Y6C3Se2S (C2/m), +0.5% biaxial strain in the (001) plane by DFT-LDA -> electronic density of states near the Fermi level (within about 0.4 eV) 0.144 states/eV per atom
platinum zinc boride (Pt2ZnB) (Imma) by r2SCAN meta-GGA -> electronic density of states near the Fermi level (within about 0.4 eV) 0.244 states/eV per atom
Pt2Co4AlGa5 (I4/mmm) by optPBE-vdW -> electronic density of states near the Fermi level (within about 0.4 eV) 0.442 states/eV per atom
YLuAgO2 (I4mm) by r2SCAN meta-GGA -> electronic density of states near the Fermi level (within about 0.4 eV) 0.173 states/eV per atom, highest Γ-point phonon frequency of the simulation cell 612.4 cm-1, energy of mixing ΔE_mix (reference states: Y2AgO2 and Lu2AgO2, both in space group I4/mmm) 2.747 meV atom⁻¹
CsCl-type VRu by BLYP -> electronic density of states near the Fermi level (within about 0.4 eV) 1.874 states/eV per atom
B3 C1 Mn8 (P422) by DFT-LDA -> electronic density of states near the Fermi level (within about 0.4 eV) 1.052 states/eV per atom
zirconium molybdenum selenide (ZrMoSe4) (Pmmn), at the lattice parameters of ZrMoS4 by vdW-DF2 -> electronic density of states near the Fermi level (within about 0.4 eV) 0.583 states/eV per atom
BaMgAl2Ga (F222) by HSEsol -> electronic density of states near the Fermi level (within about 0.4 eV) 0.290 states/eV per atom, highest Γ-point phonon frequency of the simulation cell 340.2 cm-1, energy of mixing ΔE_mix (reference states: BaMgGa3 and BaMgAl3, both in space group I-4m2) 29.11 meV atom⁻¹
As1 C2 Nb3 (P63/mmc) by HSE06 hybrid DFT -> electronic density of states near the Fermi level (within about 0.4 eV) 0.422 states/eV per atom
zirconium hafnium niobium selenide (Zr2HfNbSe8) (C2/m), under biaxial strain of +1% in the (100) plane by optB86b-vdW -> electronic density of states near the Fermi level (within about 0.4 eV) 0.364 states/eV per atom
intermetallic Nb3CuAu2Zn6 (Cmmm) by r2SCAN+SOC -> electronic density of states near the Fermi level (within about 0.4 eV) 0.380 states/eV per atom, energy of mixing ΔE_mix (reference states: NbCuZn2 and NbAuZn2, both in space group P4/mmm) -6.713 meV atom⁻¹
intermetallic Mg6NiPtPd4 (I4/mmm) by HISS -> electronic density of states near the Fermi level (within about 0.4 eV) 0.233 states/eV per atom
strontium copper oxide (SrCu2O3) (Pmmn) by optB86b-vdW -> electronic density of states near the Fermi level (within about 0.4 eV) 0.302 states/eV per atom
S7 Sn3 Te1 Ti1 (P3m1) by rVV10+SOC -> electronic density of states near the Fermi level (within about 0.4 eV) 0.225 states/eV per atom
LaYRh2 (Pm) by BLYP -> electronic density of states near the Fermi level (within about 0.4 eV) 0.483 states/eV per atom
hafnium copper sulfide (HfCu3S4) (P-43m) by DFT (PBEsol) -> electronic density of states near the Fermi level (within about 0.4 eV) 0.709 states/eV per atom
intermetallic MgScCu3Ag (R3m) by HSE06 hybrid DFT -> electronic density of states near the Fermi level (within about 0.4 eV) 0.415 states/eV per atom, Voigt–Reuss–Hill shear modulus 47.78 GPa, Hill-averaged Young's modulus 122.3 GPa, highest Γ-point phonon frequency of the simulation cell 273.4 cm-1, energy of mixing ΔE_mix (reference states: MgScCu4 and MgScAg4, both in space group F-43m) 18.64 meV atom⁻¹, Poisson's ratio from the Hill-averaged bulk and shear moduli 0.279
tungsten boride (WB2) (Cmmm) by r2SCAN+rVV10 -> electronic density of states near the Fermi level (within about 0.4 eV) 0.423 states/eV per atom
yttrium oxide (Y2O) (Fddd) by r2SCAN meta-GGA -> electronic density of states near the Fermi level (within about 0.4 eV) 0.591 states/eV per atom, highest Γ-point phonon frequency of the simulation cell 345.8 cm-1
ordered Ag2Si0.5Ge0.5S3 (Cm) by DFT (PBEsol) (remark: doubtful: it relaxed to a cell whose proportions differ from the given one's by over 8%) -> electronic density of states near the Fermi level (within about 0.4 eV) 0.114 states/eV per atom, Voigt–Reuss–Hill shear modulus 15.40 GPa, Hill-averaged Young's modulus 42.76 GPa, highest Γ-point phonon frequency of the simulation cell 549.7 cm-1, energy of mixing ΔE_mix (reference states: Ag2GeS3 and Ag2SiS3, both in space group Imm2) 0.340 meV atom⁻¹, Poisson's ratio from the Hill-averaged bulk and shear moduli 0.388
C4 Si2 Ti3 V3 (P3m1) by vdW-DF-cx -> electronic density of states near the Fermi level (within about 0.4 eV) 0.413 states/eV per atom
Zr2Te4SeS (Pm) by HSE12s -> electronic density of states near the Fermi level (within about 0.4 eV) 0.125 states/eV per atom
scandium indium nitride (Sc2InN) (C2/m) by HISS -> electronic density of states near the Fermi level (within about 0.4 eV) 0.373 states/eV per atom
tantalum zirconium nitride (Ta2ZrN3) (Ima2), at the lattice parameters of Ta2NbN3 by OFR2 -> electronic density of states near the Fermi level (within about 0.4 eV) 0.246 states/eV per atom
zirconium boride (ZrB) (Cmcm) by DFT-LDA -> electronic density of states near the Fermi level (within about 0.4 eV) 0.666 states/eV per atom
intermetallic CuRh3Al4 (Im-3m) by HISS -> electronic density of states near the Fermi level (within about 0.4 eV) 0.325 states/eV per atom, highest Γ-point phonon frequency of the simulation cell 338.2 cm-1
CoGe2 (Cmce), +0.75% biaxial strain in the (001) plane by HSE06 hybrid DFT -> electronic density of states near the Fermi level (within about 0.4 eV) 0.266 states/eV per atom, energy relative to the unstrained structure 1.407 meV atom⁻¹, ⟨σ_∥⟩ (tension positive) 2.120 GPa
Y2Mn4Sn3Si (Amm2) by r2SCAN meta-GGA (remark: not the ground state) -> electronic density of states near the Fermi level (within about 0.4 eV) 0.495 states/eV per atom, spin polarization near E_F -46.25 %, largest atomic spin magnetic moment 3.884 Bohr magnetons, energy of mixing ΔE_mix (reference states: YMn2Si2 and YMn2Sn2, both in space group I4/mmm) 24.67 meV atom⁻¹
In2Sc2Ni (Fmmm) by r2SCAN+rVV10 -> electronic density of states near the Fermi level (within about 0.4 eV) 0.712 states/eV per atom
ordered LaAg3Al0.5Ga1.5 (P-6m2), at the lattice parameters of Sr2Ag6AlGa3 by DFT (PBEsol) -> electronic density of states near the Fermi level (within about 0.4 eV) 0.591 states/eV per atom
intermetallic PtAg (Fddd) by DFT (PBEsol) -> electronic density of states near the Fermi level (within about 0.4 eV) 0.848 states/eV per atom, highest Γ-point phonon frequency of the simulation cell 200.9 cm-1
MgCu2O3 (Pmmn) by HSE03 (remark: doubtful: a missing or small moment may come from starting with too little spin, or none) -> electronic density of states near the Fermi level (within about 0.4 eV) 0.255 states/eV per atom